Simulation summary

crystal & system & method & remark & result \\
\hline
amorphous indium gallium zinc oxide with an atomic ratio of In:Ga:Zn = 10:1:1 & O atom (bonded to 3 In and 1 Ga; 2.75 Å from the defect) at an O vacancy with one H 2.6 Å away (charge -1; as H on metal; the missing O was bonded to 3 In; the metals nearest to the vacant site are In at 1.9 Å, In at 2.2 Å, In at 2.3 Å, In at 2.9 Å and Zn at 3.2 Å) & LAK on r²SCAN geometries & such values missed their lab check; a learned potential made the glass; it may ionize in a larger cell; metals trap two of the electrons, and in HSE06 such forms are almost never as stable as charge +1 & oxygen-17 quadrupolar coupling C_Q 2.84 MHz \\
amorphous indium gallium zinc oxide with an atomic ratio of In:Ga:Zn = 5:1:6 & O atom (bonded to 2 In and 2 Zn; 3.18 Å from the defect) at an O vacancy (charge +2; the missing O was bonded to 2 In and 2 Zn; nearest metals In at 2.2 Å, Zn at 2.5 Å, Zn at 2.5 Å, Zn at 2.9 Å and Zn at 3.2 Å) & HSE06 on r²SCAN geometries & such values missed their lab check; a learned potential made the glass; includes a lasting rearrangement of the glass & oxygen-17 quadrupolar coupling C_Q -2.50 MHz \\
amorphous ternary oxide containing indium and gallium in a mole ratio of 1 to 2 & O atom (bonded to 3 Ga at 1.84 to 1.89 Å), defect-free, melt-quenched sample 6 & LAK on r²SCAN geometries & such values missed their lab check; a learned potential made the glass & oxygen-17 quadrupolar coupling C_Q 4.80 MHz \\
amorphous indium gallium zinc oxide with an atomic ratio of In:Ga:Zn = 1:3:2 & O atom (bonded to 1 In and 2 Ga; 3.92 Å from the defect) (the higher in coupling of 2 such) at interstitial H (charge +1; as a hydroxyl; nearest metals Ga at 2.4 Å, Ga at 2.5 Å, Ga at 2.5 Å, Zn at 2.6 Å and In at 3.1 Å) & r2SCAN & such values missed their lab check; a learned potential made the glass & oxygen-17 quadrupolar coupling C_Q 6.01 MHz; quadrupole asymmetry parameter η 0.18 \\
amorphous ternary oxide containing indium and zinc in a mole ratio of 1 to 5 & O atom (bonded to 4 Zn; 2.61 Å from the defect) at an O vacancy holding one H (charge +1; as H on metal; the missing O was bonded to 4 Zn; nearest metals Zn at 1.9 Å, Zn at 2.0 Å, Zn at 2.2 Å, Zn at 2.3 Å and Zn at 2.7 Å) & LAK on r²SCAN geometries & such values missed their lab check; a learned potential made the glass & oxygen-17 quadrupolar coupling C_Q -3.10 MHz \\
amorphous indium gallium zinc oxide with an atomic ratio of In:Ga:Zn = 4:1:1 & O atom (bonded to 3 In and 1 Zn; 3.95 Å from the defect) at an O vacancy with one H 4.1 Å away (charge -1; as H on metal; the missing O was bonded to 3 In and 1 Ga; the metals nearest to the vacant site are In at 1.6 Å, In at 1.7 Å, In at 2.5 Å, In at 3.3 Å and In at 3.4 Å) & HSE06 on r²SCAN geometries & such values missed their lab check; a learned potential made the glass; it may ionize in a larger cell; metals trap two of the electrons, and in HSE06 such forms are almost never as stable as charge +1 & oxygen-17 quadrupolar coupling C_Q 3.28 MHz \\
amorphous ternary oxide containing indium and gallium in a mole ratio of 1 to 1 & O atom (bonded to 2 In and 1 Ga; 3.08 Å from the defect) at an O vacancy holding one H (charge +1; as H on metal; the missing O was bonded to 3 In and 1 Ga; nearest metals In at 2.0 Å, In at 2.1 Å, Ga at 2.4 Å, In at 2.6 Å and In at 3.8 Å) & r2SCAN & such values missed their lab check; a learned potential made the glass & oxygen-17 quadrupolar coupling C_Q 4.69 MHz; quadrupole asymmetry parameter η 0.65 \\
amorphous ternary oxide containing gallium and zinc in a mole ratio of 1 to 2 & O atom (bonded to 2 Ga and 1 Zn; 2.95 Å from the defect) at an O vacancy holding two H (charge +2; as one H on metal and a hydroxyl; the missing O was bonded to 1 Ga and 3 Zn; nearest metals Ga at 1.7 Å, Zn at 2.1 Å, Zn at 2.3 Å, Zn at 2.9 Å and Ga at 3.4 Å) & LAK on r²SCAN geometries & such values missed their lab check; a learned potential made the glass & oxygen-17 quadrupolar coupling C_Q 3.93 MHz \\
a-InGaZnO$_{4}$ model prepared by cooling at 270 K/ps & O atom (bonded to 1 Ga and 3 Zn; to 1 Ga and 2 Zn without the defect; 3.19 Å from the defect) at an O vacancy with one H 4.0 Å away (charge +1; as H on metal; the missing O was bonded to 1 In and 2 Zn; the metals nearest to the vacant site are Zn at 1.8 Å, In at 2.2 Å, Zn at 2.3 Å, In at 2.8 Å and Ga at 3.1 Å) & LAK on r²SCAN geometries & such values missed their lab check; a learned potential made the glass; includes a lasting rearrangement of the glass & oxygen-17 quadrupolar coupling C_Q -3.68 MHz \\
amorphous Ga-Zn oxide (Ga:Zn = 5:1) & O atom (bonded to 3 Ga; 2.05 Å from the defect) at an O vacancy holding two H (charge 0; as two H on metals; the missing O was bonded to 3 Ga; nearest metals Ga at 1.7 Å, Ga at 1.9 Å, Ga at 2.1 Å, Zn at 2.9 Å and Ga at 3.0 Å) & LAK on r²SCAN geometries & such values missed their lab check; a learned potential made the glass & oxygen-17 quadrupolar coupling C_Q 5.26 MHz \\
amorphous In-Ga-Zn oxide (In:Ga:Zn = 1:2:1) & O atom (bonded to 1 In and 2 Ga; 2.71 Å from the defect) at an O vacancy holding one H (charge -1; as H on metal; the missing O was bonded to 1 In and 2 Ga; nearest metals Ga at 1.7 Å, Ga at 2.1 Å, Ga at 2.5 Å, In at 3.2 Å and In at 3.4 Å) & r2SCAN & such values missed their lab check; a learned potential made the glass; metals trap two of the electrons, and in HSE06 such forms are almost never as stable as charge +1; includes a lasting rearrangement of the glass & oxygen-17 quadrupolar coupling C_Q 5.64 MHz; quadrupole asymmetry parameter η 0.30 \\
amorphous ternary oxide containing gallium and zinc in a mole ratio of 1 to 5 & O atom (bonded to 1 Ga and 3 Zn; 3.04 Å from the defect) at an O vacancy (charge +2; the missing O was bonded to 4 Zn; nearest metals Zn at 1.9 Å, Zn at 2.0 Å, Zn at 2.3 Å, Zn at 2.4 Å and Ga at 2.9 Å) & HSE06 on r²SCAN geometries & such values missed their lab check; a learned potential made the glass & oxygen-17 quadrupolar coupling C_Q 3.54 MHz \\